Within DFT-r2SCAN, an Al2ScSi(100) slab [I-4m2, #119] (thickness t = 3.9 Å) is found to have a D(E) averaged from about 0.2 eV below to about 0.2 eV above E_F of 0.694 states/eV per atom. Ga2Pt2YSr [C2/m, #12] was studied in OFR2, where its D(E) averaged from about 0.4 eV below to about 0.4 eV above E_F equals 0.582 states/eV per atom.